First-principles data

Within DFT-r2SCAN, TiSb3P (Pm) (+2% uniaxial strain along [010]) is found to have an electronic density of states near the Fermi level (within about 0.2 eV) of 0.624 states/eV per atom and a σ (uniaxial, tension positive) of 0.964 GPa. Within optB88-vdW, Ti3VB4 (Cm) is found to have an electronic density of states near the Fermi level (within about 0.2 eV) of 0.499 states/eV per atom. Re<sub>5</sub>Fe (Cmmm) was studied in DFT (LDA), where its electronic density of states near the Fermi level (within about 0.2 eV) equals 1.009 states/eV per atom, its spin polarization near the Fermi level equals -4.90 % and its largest local spin magnetic moment μ<sub>spin</sub> equals 1.000 μ_B. RuCo2GeSi2 (Amm2) was studied in DFT-r2SCAN, where its electronic density of states near the Fermi level (within about 0.2 eV) equals 0.228 states/eV per atom, its spin polarization near the Fermi level equals 36.17 % and its largest local spin magnetic moment μ<sub>spin</sub> equals 1.034 μ_B.